Calculations on cubic Cd3In in Pm-3m with RPBE (remark: not checked against measurements; the lattice has imaginary phonons at 295 K in one or more functionals) yield an electron-phonon coupling constant λ of 0.942, a transport electron-phonon coupling constant λ_tr of 0.855 and a logarithmic average phonon energy ω_log of 4.88 meV.
Calculations on theta-tantalum nitride with DFT-PBEsol (remark: not checked against measurements) yield an electron-phonon coupling constant λ of 0.0364, a transport electron-phonon coupling constant λ_tr (along a) of 0.0369, a transport electron-phonon coupling constant λ_tr (along c) of 0.0397 and a logarithmic average phonon energy ω_log of 18.7 meV.
With DFT-r2SCAN, we obtain for TiCr2 in Fd-3m (remark: not checked against measurements) an electron-phonon coupling constant λ of 0.237, a transport electron-phonon coupling constant λ_tr of 0.238 and a logarithmic average phonon energy ω_log of 28.0 meV.
Calculations on tetragonal ditantalum silicide (Ta2Si) in I4/mcm with r2SCAN with spin–orbit coupling (remark: not checked against measurements) yield an electron-phonon coupling constant λ of 0.301, a transport electron-phonon coupling constant λ_tr (along a) of 0.318, a transport electron-phonon coupling constant λ_tr (along c) of 0.321 and a logarithmic average phonon energy ω_log of 16.1 meV.